Calculated properties

body-centered tetragonal In (101) deposited on fluorite ThO2 (111) by r²SCAN+rVV10 with HSE06 band edges (remark: this method failed a lab check: a barrier's change between two metals on one substrate) -> E_c − E_F at the interface 2.39 eV, E_F − E_v at the interface 3.64 eV